Simulation summary

When the Al-Sc pair (AlHf–ScHf) in monoclinic hafnia (P2₁/c, #14) (charge -1, spin 1/2, about C1 symmetry, nucleus: Hf with 7 O at 2.04 to 2.25 Å, 6.7 Å from the atom with the most spin) is calculated with r²SCAN on HSE06 geometries (remark: this charge is never the stable one; the isotropic part lacks core polarization), the ¹⁷⁷Hf isotropic hyperfine parameter a_iso is 1.76 MHz and the ¹⁷⁷Hf anisotropic hyperfine parameter b (A∥ = a + 2b) is 0.22 MHz. We ran DD-PBE0 on HSE06 geometries on the Al-Y pair (AlHf–YZr) in ordered Hf₀.₅Zr₀.₅O₂ (Pc, #7) (polar orthorhombic phase, Hf and Zr in alternate (001) planes, charge -1, spin 1/2, about C1 symmetry, nucleus: Hf with 7 O at 2.02 to 2.37 Å, 2.37 Å from the atom with the most spin) (remark: this charge is never the stable one; the isotropic part lacks core polarization) and found that its ¹⁷⁷Hf isotropic hyperfine parameter a_iso is -11.9 MHz and its ¹⁷⁷Hf anisotropic hyperfine parameter b (A∥ = a + 2b) is -0.34 MHz. We ran HSE06 on B on Si's site next to P on Si's site in HfSiO4 (I41/amd) (charge -1, spin 1/2, about C1 symmetry, nucleus: Hf with 8 O at 2.11 to 2.27 Å, 3.48 Å from the atom with the most spin) (remark: this charge is never the stable one; the isotropic part lacks core polarization) and found that its ¹⁷⁷Hf isotropic hyperfine parameter a_iso is -6.80 MHz and its ¹⁷⁷Hf anisotropic hyperfine parameter b (A∥ = a + 2b) is 0.32 MHz.